HSE run on GaVSiO5 (Pnma) finished: theoretical VBM–CBM gap = 3.30 eV